Q: What does rev-vdW-DF2 give for NH2 adsorbed on Ru(0001) precovered with 1.3 chd per nm² (1.59 nm² cell, chd: 1,3-cyclohexadiene) (remark: the search may have missed a lower arrangement of the layer)?
A: The shortest bond from adsorbate N to surface Ru is 2.12 Å and the N-H bond length within the adsorbate is 1.02 Å.

Task: estimate the binary-encounter-Bethe (BEB) theory on Hartree-Fock orbitals with an ωB97M-V threshold result for gaseous ZnMe2(NHMe2) (name: (dimethylamine)dimethylzinc) (remark: not checked against measurements).
Answer: total electron-impact ionization cross section at 10 eV 0.270 Å², total electron-impact ionization cross section at 12 eV 0.863 Å², total electron-impact ionization cross section at 15 eV 2.30 Å², total electron-impact ionization cross section at 20 eV 5.82 Å², total electron-impact ionization cross section at 30 eV 11.2 Å² and total electron-impact ionization cross section at 50 eV 15.8 Å²

Task: estimate the PBE0-D3(BJ)//ωB97X-D3(BJ) result for the gas-phase dissociative electron attachment e⁻ + SnMe3(OAc) → SnMe2(OAc)⁻ (rearranged) + CH3 (remark: not checked against measurements).
Answer: thermochemical threshold energy at 0 K 0.77 eV

Task: estimate the DFT-HSE06 result for an oxygen-on-nitrogen antisite defect (O_N) in sinoite (disilicon dinitride oxide) (charge -2, spin 1/2, about C1 symmetry, nucleus: O with 2 Si at 1.60 to 1.66 Å, 1.66 Å from the atom with the most spin) (remark: this charge is never the stable one).
Answer: isotropic ¹⁷O hyperfine coupling a -28.6 MHz, axial ¹⁷O hyperfine coupling b (A∥ = a + 2b) -4.13 MHz, quadrupole coupling eQVzz/h of ¹⁷O -4.95 MHz, field-gradient asymmetry η 0.15, net spin on the atom (in its Voronoi cell) 0.033 electrons and net s spin on the atom (in its PAW sphere) 0.003 electrons

Q: What does r2SCAN with semicore states give for an In atom (bonded to 5 O at 2.08 to 2.24 Å) in amorphous In-Ga-Zn-O (In:Ga:Zn = 1:1:2) (sample 5, generated by quenching, no defect introduced) (remark: such values missed their lab check, which had only other elements; a learned potential made the glass)?
A: The quadrupole coupling C_Q of ¹¹⁵In is 93 MHz.

Task: estimate the PBE0-D3(BJ)//ωB97X-D3(BJ) result for the gas-phase ion-pair formation e⁻ + CuCl(CNMe) → CuCl⁻ + CNMe⁺ + e⁻ (CNMe: methyl isocyanide) (remark: not checked against measurements).
Answer: thermochemical threshold energy at 0 K 12.10 eV

Q: What does HSE06 on r2SCAN geometries give for an O atom (bonded to 2 Ga and 1 Zn; 2.72 Å from the defect) at interstitial H (charge -1; as H on metal; nearest metals Ga at 1.6 Å, Ga at 2.9 Å, Ga at 3.1 Å, In at 3.2 Å and In at 3.2 Å) in amorphous In-Ga-Zn-O (In:Ga:Zn = 1:4:1) (remark: such values missed their lab check; a learned potential made the glass; usually not the lowest form at this charge; includes a lasting rearrangement of the glass)?
A: The quadrupole coupling C_Q of ¹⁷O is 4.56 MHz.

Q: What does r2SCAN ΔSCF on r2SCAN+rVV10 geometries give for an O atom (bonded to C and Sn; one of 4 alike) of gaseous tetrakis(tert-butoxo)tin (Sn(OtBu)4) (isolated molecule)?
A: The core-level O 1s binding energy (from the vacuum level, calibrated to one measured line) is 536.43 eV, the core-level O 1s binding-energy shift (relative to O bonded to 2 H in gaseous H2O) is -3.47 eV, the initial-state part of the O 1s shift (relative to O bonded to 2 H in gaseous H2O) is -0.55 eV and the final-state (screening) part of the O 1s shift (relative to O bonded to 2 H in gaseous H2O) is -2.92 eV.

Q: What does ωB97M-V//ωB97X-D3(BJ) give for the gas-phase reaction SiCl3(CH2CH2CH3) + SiF(OSiH3)3 → SiFCl2(CH2CH2CH3) + SiCl(OSiH3)3 (second reactant: a molecular model of a fluoride; surface modeled: silica) (remark: not checked against measurements)?
A: The reaction enthalpy at 298 K is 2.6 kJ/mol, the Gibbs energy of reaction at 100 °C and 1 bar is -6.4 kJ/mol, the Gibbs energy of reaction at 200 °C and 1 bar is -8.3 kJ/mol, the Gibbs energy of reaction at 300 °C and 1 bar is -10.1 kJ/mol and the Gibbs energy of reaction at 400 °C and 1 bar is -11.8 kJ/mol.

Q: What does DFT-HSE06 give for Hf0.75Zr0.25O2 in the polar orthorhombic phase (space group Pca2_1, No. 29) with uncompensated V_O on 1.56% of O sites (stress-free, Hf24Zr8O63 SQS supercell, one configuration) (remark: not checked against measurements)?
A: The mean static permittivity (at fixed strain) is 21.7, the mean optical permittivity is 4.65, the static permittivity along the long axis a (at fixed strain) is 19.0, the static permittivity along b (at fixed strain) is 23.4 and the static permittivity along the polar axis c (at fixed strain) is 22.6.

Q: What does r2SCAN on r2SCAN+rVV10 geometries give for a surface Si atom (bonded to H and 2 Si, and to O of the adsorbate; 0.2 Å above the adsorbate-free surface's top heavy atom) beside reacted N2O (split into N2 (with no bond to the surface) and O (on Si)) on H-terminated Si(111) (one H per top-layer Si atom) (surface coverage 0.87 nm⁻²) (remark: other products may be lower)?
A: The Bader charge of Si (ground state) is 1.60 e and the Bader charge of Si (with the core hole, counting its charge) is 0.44 e.

Task: estimate the HSE06 on r2SCAN+rVV10 geometries result for antipolar o-ZrO2 (Pbca) with Ge substituted at 6.25% of the cation sites (epitaxial constraint: polar phase (111), biaxial strain 0%, orientation of lowest energy for this phase, 1 SQS, Zr30Ge2O64) (remark: not checked against measurements).
Answer: highest filled level relative to the polar Pca21 film's (aligned at the anions) 0.07 eV and lowest empty level relative to the polar Pca21 film's (aligned at the anions) -0.49 eV

Q: What does rev-vdW-DF2 give for the band of the antisymmetric Si-Cl stretch of Cl bonded to Si (one mode per cell) at the reacting site before the step O-SiHCl2* + H2O → O-SiHCl(OH)* + HCl (earlier: SiHCl3 binds at O-H and loses Cl as HCl) on a-SiO2 surface at a coverage of 4.1 OH/nm² (lateral cell size 1.5 nm²) (remark: such values missed their lab check in r2SCAN+rVV10; one small patch, and a learned potential made the glass; less sure, as it couples to atoms that were held)?
A: The harmonic wavenumber is 557 cm-1.

Task: estimate the HISS + transition-state theory with a kT/h prefactor result for a threefold-coordinated Ge atom with one dangling bond and three Ge neighbours, near the interface between GeO2 and Ge(001) (0.9 Å into the Ge from interface 1, total charge 0, reaction: Ge• + HF → Ge-F + H) (remark: one path at one site in one model; a route with other bond changes is lower; more than one step, with one saddle converged; not checked against measurements).
Answer: log10 of the zero-point-corrected forward rate per second (at 125 °C) -6.5 and log10 of the zero-point-corrected forward rate per second (at 400 °C) 1.6

Task: estimate the HSE06-D3(BJ)//r2SCAN+rVV10 result for the reaction SiMe3(NMe2) → SiMe3* + NMe2* (SiMe3(NMe2) = (dimethylamino)trimethylsilane) on amorphous MoO3 surface bearing 4.1 OH groups per square nanometer, a model of the native oxide on Mo metal (lateral cell area: 1.46 nm²) (remark: r2SCAN+rVV10 missed its lab check on barriers; one patch of a glass that a learned potential made).
Answer: transition-state energy (relative to the separated reactants) 0.38 eV

Q: What does r2SCAN+rVV10 give for the reaction NH2N(CH3)2(g) → NH2* + N(CH3)2* (dissociative adsorption; NH2 goes to the N atom and N(CH3)2 to the Ga atom) at two top atoms that surface each other across a trough (bare Ga and bare N) on clean GaN(10-10) (1.32 nm² cell)?
A: The zero-point correction to the activation barrier (from the adsorbed state) is -0.17 eV, the zero-point correction to the transition-state energy (relative to the separated reactants) is -0.06 eV, the zero-point correction to the adsorption energy before reaction is 0.11 eV and the zero-point correction to the reaction energy (from the separated reactants to the product) is 0.01 eV.

Task: estimate the harmonic transition-state theory on RPBE//rev-vdW-DF2 result for the surface reaction CHNH_ads → CH_ads + NH_ads at the Al/Ir-terminated (110) surface of IrAl.
Answer: log10 of the forward rate constant in s⁻¹ (200 °C) -0.5, log10 of the forward rate constant in s⁻¹ (300 °C) 1.9, log10 of the forward rate constant in s⁻¹ (400 °C) 3.6 and log10 of the backward rate constant in s⁻¹ (300 °C, per site at unit coverages) 3.4

Q: What does ωB97M-V//ωB97X-D3(BJ) give for the gas-phase dissociation CrO2Me2⁺ (rearranged) → CrO2Me⁺ (rearranged) + CH3 (remark: not checked against measurements; unsure, as CCSD(T) disagrees; the double hybrid and the other functionals disagree)?
A: The dissociation energy at 0 K is 1.80 eV.

Q: What does ωB97M-V/SMD//B3LYP-D4 give for the aqueous cleavage of the Ge-S bond of Ge(OH)3-SGeH3 (a cluster model of sulfur-passivated germanium) by HF with H3O⁺ (3 further explicit waters, etchant at 1 mol/L, its parts already together, associative path) (remark: this method missed its lab check)?
A: The Gibbs energy of the reactant complex relative to the separated reactants (25 °C) is 19.9 kJ/mol, the Gibbs energy of the first intermediate relative to the separated reactants (adduct, 25 °C) is 45.4 kJ/mol, the Gibbs energy of the second transition state relative to the separated reactants (H transfer, 25 °C) is 69.3 kJ/mol, the Gibbs energy of the second intermediate relative to the separated reactants (adduct, 25 °C) is 48.5 kJ/mol and the Gibbs energy of the product complex relative to the separated reactants (25 °C) is 36.0 kJ/mol.

Q: What does r2SCAN on HSE06 geometries give for interstitial N in zinc-blende GaAs (F-43m) (charge 0, spin 1/2, about C2v symmetry, nucleus: Ga with 1 N at 1.92 Å and 3 As at 2.42 to 2.56 Å, 3.01 Å from the atom with the most spin, mean of 2 alike)?
A: The net spin on the atom (in its Voronoi cell) is 0.012 electrons.

Task: estimate the DFT-r2SCAN result for an O atom (bonded to 3 Ga; 2.32 Å from the defect) at interstitial H (charge +1; as a hydroxyl; nearest metals Ga at 2.3 Å, Ga at 2.4 Å, Ga at 2.5 Å, Ga at 2.7 Å and Ga at 3.1 Å) in amorphous Ga2O3 (remark: such values missed their lab check; a learned potential made the glass).
Answer: quadrupole coupling C_Q of ¹⁷O 5.37 MHz and field-gradient asymmetry η 0.26

Q: What does PBEsol on rescaled r2SCAN geometries give for an unsupported (001) film with a thickness of 1.07 nm, made of titanium disilicide (No. 70) (thickness of 5 atomic layers, top surface covered by an ordered layer of adsorbed nitrogen at 5.1 atoms nm⁻², lattice parameters ordered a < b < c) (remark: this method missed its lab check on elements' work functions)?
A: The work function (mean of the top and bottom faces) is 4.06 eV.

Task: estimate the ωB97X-D3(BJ) result for the transition state of the gas-phase protolysis MoF6 + N2H4 → Mo(NH2NH)F5 + HF (singlet path).
Answer: H-F distance (forming bond) 1.01 Å and H-F Mayer bond order (forming bond) 0.74

Q: What does LAK on r2SCAN geometries give for a Zn atom (bonded to 4 O; 2.78 Å from the defect) at an O vacancy (charge +2; the missing O was bonded to 1 Ga and 3 Zn; nearest metals Zn at 1.8 Å, Ga at 2.0 Å, Zn at 2.8 Å, Zn at 2.8 Å and In at 3.5 Å) in amorphous InGaZnO4 of low density (5.24 g/cm³) (remark: such values missed their lab check; a learned potential made the glass; includes a lasting rearrangement of the glass)?
A: The quadrupole coupling C_Q of ⁶⁷Zn is -45.3 MHz.

Q: What does r2SCAN+rVV10 give for boron at an interstitial site (B_i) in ordered InAs0.25P0.75 (No. 215) (chemically ordered alloy) (remark: may be far off, from a poor partition)?
A: The Bader charge of the B atom (defect charge +3) is 0.34 e, the Bader charge of the B atom (defect charge +1) is -0.84 e and the Bader charge of the B atom (defect charge 0) is -0.29 e.

Task: estimate the r2SCAN + defect scattering theory result for a nickel-for-molybdenum substitution (Ni_Mo) in moly disilicide (No. 139) (remark: not checked against measurements; only the initial slope, as a whole at.% may add far less).
Answer: residual resistivity in the dilute limit (averaged over directions) 91.6 μΩ cm per at.%, residual resistivity in the dilute limit (along a) 122 μΩ cm per at.% and residual resistivity in the dilute limit (along c) 30.1 μΩ cm per at.%

Q: What does ωB97X-V give for the TS for gas-phase activation of SiH2Cl2 by W(CO)5 via oxidative addition to form W(SiH2Cl)Cl(CO)5 (on the singlet surface)?
A: The Si-Cl distance (breaking bond) is 2.22 Å, the Si-Cl Mayer bond order (breaking bond) is 0.83, the W-Si distance (forming bond) is 3.00 Å, the W-Si Mayer bond order (forming bond) is 0.31, the W-Cl distance (forming bond) is 2.58 Å and the W-Cl Mayer bond order (forming bond) is 0.39.

Task: estimate the RPBE//r2SCAN+rVV10 result for the reaction aniline → NHPh* + H* (by N-H scission) on amorphous-like RuO2 layer on Ru(0001) with 3.8 surface OH per nm² (modelling Ru's native oxide) (lateral cell area: 1.57 nm²) (remark: not checked against measurements; its electronic state is in doubt; one patch of a glass that a learned potential made).
Answer: reaction energy (from the separated reactants to the adsorbed products, with the surface annealed) 0.61 eV

Q: What does LDA on rescaled PBEsol geometries give for a (223) slab of titanium(III) nitride (No. 225) (unreconstructed stepped surface with N-terminated (111) terraces, edge termination ranked second in stability by PBEsol at midpoint chemical potentials, minimum coordination number 3 (on Ti), N-deficient by 1.3 atoms per period vs. bulk and terraces) (remark: not checked against measurements)?
A: The work function is 5.09 eV.
Experimentally, TiN (Fm-3m) has a work function of 3.75 eV.

Q: What does harmonic transition-state theory on RPBE//rev-vdW-DF2 give for the reaction Mo(N(CH3)2)4* → Mo(N(CH3)2)3* + N(CH3)2* on Mo(110) precovered with 4.6 H per nm² (simulation cell of 1.75 nm² in the surface plane) (remark: may be too fast, as any rise to the separated fragments isn't counted)?
A: The log10 of the forward rate constant in s⁻¹ (200 °C) is 10.8, the log10 of the forward rate constant in s⁻¹ (300 °C) is 11.1, the log10 of the forward rate constant in s⁻¹ (400 °C) is 11.3 and the log10 of the reaction probability per collision from the gas (300 °C, if the layer doesn't block it) is -6.5.

Task: estimate the optB88-vdW//rev-vdW-DF2 result for CH3C(CH)CH(ads) → CH3CCH(ads) + CH(ads) on W(110) (remark: the same calculation in rev-vdW-DF2 missed its lab check).
Answer: activation barrier from the adsorbed reactant 0.22 eV

Task: estimate the r2SCAN+rVV10 result for antipolar o-Hf0.5Zr0.5O2 (Pbca) with Si substituted at 6.25% of the cation sites (epitaxial constraint: polar phase (001), biaxial strain +1%, orientation of lowest energy for this phase, 1 SQS, Hf15Zr15Si2O64).
Answer: effective coordination number of Si 4.3, mean bond length of Si 1.723 Å, effective coordination number of Hf 6.7, mean bond length of Hf 2.142 Å, effective coordination number of Zr 6.7 and mean bond length of Zr 2.152 Å